Compound & Symmetry & System & Method & Remark & Result \\
\hline
electron-induced dipolar dissociation of gaseous ZrOF into F⁻ and ZrO⁺ & - & - & CCSD(T)//ωB97X-D3(BJ) & not checked against measurements & thermochemical threshold at 0 K 9.80 eV \\
Al & Fm-3m & Ti-B pair (Ti on Al's site and interstitial B), 108-site supercell, 4.46 Å apart, sharing 1 host neighbour, B beside 6 Al & r²SCAN & - & excess relaxation volume of the pair over the two separated defects combined -0.6 Å³; maximum host-atom displacement 0.14 Å; q$_{Bader}$(Ti) 0.92 e; shortest titanium-aluminum distance 2.73 Å; displacement of Ti from the ideal lattice site 0.02 Å; q$_{Bader}$(B) -3.62 e \\